ZnTe (P6422), +2.25% uniaxial strain along [0001], other dimensions held by Stillinger-Weber (force field) (remark: doubtful: it relaxed to a cell whose proportions differ from the given one's by over 8%) => E_strain 8.510 meV per atom, uniaxial stress (tension positive) 4.230 GPa
3R-MoS2 (R3m), +1% uniaxial strain along [0001] by GFN1-xTB (tight binding) (remark: doubtful: it relaxed to a cell whose proportions differ from the given one's by over 8%) => E_strain 0.382 meV per atom, uniaxial stress (tension positive) 0.658 GPa
trigonal SnGe6C (P3m1, trigonal), +0.75% [0001] uniaxial strain by MACE-MPA-0 (machine-learned potential) => E_strain 0.341 meV per atom, uniaxial stress (tension positive) 0.672 GPa
In5SnSb3Te (P1), -3.6% uniaxial strain along [010], other dimensions held by DFT (r2SCAN) => E_strain 10.39 meV per atom, uniaxial stress (tension positive) -2.695 GPa
rhombohedral MgCdS2 (R3m, rhombohedral), +1.5% biaxial strain parallel to (0001), zero out-of-plane strain by mBEEF => E_strain 3.917 meV per atom, mean in-plane stress σ_∥ (positive = tensile) 1.979 GPa
triclinic MgGaAlSeS2Te (P1, triclinic), +0.8% (001) biaxial strain by DFT (LDA) => E_strain 0.476 meV per atom, mean in-plane stress σ_∥ (positive = tensile) 0.354 GPa
W2SO5 (P4mm), +1% biaxial strain in the (110) plane by MACE-MPA-0 (machine-learned potential) (remark: doubtful: it relaxed to a cell whose proportions differ from the given one's by over 8%) => E_strain -0.062 meV per atom, mean in-plane stress σ_∥ (positive = tensile) 1.188 GPa
tetragonal ZnHfN2 (I-42d, tetragonal), +2.4% (001) biaxial strain by PET-MAD-S 1.6 (machine-learned potential) => E_strain 6.899 meV per atom, mean in-plane stress σ_∥ (positive = tensile) 3.340 GPa
tetragonal Ba3Sc2Cu2O5S2 (I4/mmm, tetragonal), [001] axis strained by -2.25%, remaining dimensions unchanged by DFT-PBEsol => E_strain 2.794 meV per atom, uniaxial stress (tension positive) -2.514 GPa
elpasolite CABB, +1.5% (001) biaxial strain by DFT-PBEsol => E_strain 2.142 meV per atom, mean in-plane stress σ_∥ (positive = tensile) 0.651 GPa
perovskite bismuth indate (Pna2_1, orthorhombic), +1.5% (010) biaxial strain by DFT-PBEsol => E_strain 3.156 meV per atom, mean in-plane stress σ_∥ (positive = tensile) 2.381 GPa
GaAlB2N4 (R3m), +2% biaxial strain in the (0001) plane by DFT-PBEsol => E_strain 10.56 meV per atom, mean in-plane stress σ_∥ (positive = tensile) 10.23 GPa
tetragonal MgZnO2 (P4/nmm, tetragonal), +3% [100] uniaxial strain by DFT-PBEsol => E_strain 6.046 meV per atom, uniaxial stress (tension positive) 6.795 GPa
monoclinic BaAg2SiS2Te2 (C2, monoclinic), +1.6% (001) biaxial strain by SevenNet-l3i5 (machine-learned potential) => E_strain 1.512 meV per atom, mean in-plane stress σ_∥ (positive = tensile) 0.525 GPa
wurtzite boron phosphide, -2.4% [0001] uniaxial strain by DFT-PBEsol => E_strain 10.02 meV per atom, uniaxial stress (tension positive) -11.82 GPa
tetragonal Zn2STe (P-4m2, tetragonal), [001] axis strained by +1.6%, remaining dimensions unchanged by DFT (r2SCAN) => E_strain 1.414 meV per atom, uniaxial stress (tension positive) 1.329 GPa
Hf2ZrSnSe8 (P3m1), +3.6% shear strain between [11-20] and [0001] by optB88-vdW => E_strain 0.947 meV per atom, σ_shear 0.329 GPa
orthorhombic Fe3Ga (Immm, orthorhombic), +1% [010] uniaxial strain by PET-OMat-S (machine-learned potential) => E_strain 0.283 meV per atom, uniaxial stress (tension positive) 0.687 GPa
GaAlNP (P3m1), -2.25% uniaxial strain along [11-20] by SOGGA11 => E_strain 3.927 meV per atom, uniaxial stress (tension positive) -3.380 GPa
tetragonal Ti4TaCo3 (P4/mmm, tetragonal), [110] axis strained by +1.6%, remaining dimensions unchanged by EAM (force field) => E_strain 2.412 meV per atom, uniaxial stress (tension positive) 3.142 GPa
trigonal MgCdSSe (P3m1, trigonal), +1% (0001) biaxial strain by DFT (LDA) => E_strain 1.512 meV per atom, mean in-plane stress σ_∥ (positive = tensile) 0.874 GPa
tetragonal Na2Bi2O2SSe (P4mm, tetragonal), +1.5% [001] uniaxial strain by r²SCAN+D4 => E_strain 1.032 meV per atom, uniaxial stress (tension positive) 1.172 GPa
rhombohedral Hg4Se3Te (R3m, rhombohedral), +1.2% (11-20) biaxial strain by hybrid DFT (HSE06) => E_strain 2.112 meV per atom, mean in-plane stress σ_∥ (positive = tensile) 0.955 GPa
YWN3 (R3c), -3% uniaxial strain along [11-20] by rev-vdW-DF2 => E_strain 7.610 meV per atom, uniaxial stress (tension positive) -6.800 GPa
tetragonal AgHg2GaTe4 (I-42m, tetragonal), +2.4% (001) biaxial strain by PBEsol+D3 => E_strain 4.060 meV per atom, mean in-plane stress σ_∥ (positive = tensile) 0.893 GPa
wolframite-type ScTaO4 (P2/c), -1% uniaxial strain along [100] by r²SCAN+D3(BJ) => E_strain 0.599 meV per atom, uniaxial stress (tension positive) -1.637 GPa
orthorhombic CaPd2AsP3 (Imm2, orthorhombic), +2.4% (001) biaxial strain by DFT-PBEsol => E_strain 13.05 meV per atom, mean in-plane stress σ_∥ (positive = tensile) 4.243 GPa
monoclinic zinc molybdate (P2/c, monoclinic), [001] axis strained by +3%, remaining dimensions unchanged by MACE-MPA-0 (machine-learned potential) => E_strain 6.975 meV per atom, uniaxial stress (tension positive) 6.307 GPa
ScGa2Al2N5 (R3m), -1% biaxial strain in the (0001) plane by DFT-PBEsol => E_strain 2.955 meV per atom, mean in-plane stress σ_∥ (positive = tensile) -4.160 GPa
monoclinic P2Se (P2_1/m, monoclinic), +1.5% (001) biaxial strain by DFT (LDA) => E_strain 3.505 meV per atom, mean in-plane stress σ_∥ (positive = tensile) 1.998 GPa
rhombohedral Lu2Al2GaN5 (R-3m, rhombohedral), -1.2% [1-100] uniaxial strain by DFT-PBEsol => E_strain 1.404 meV per atom, uniaxial stress (tension positive) -3.629 GPa
AgAlSe2 (P-4m2), +1.2% biaxial strain in the (001) plane by DFT (LDA) => E_strain 1.300 meV per atom, mean in-plane stress σ_∥ (positive = tensile) 0.715 GPa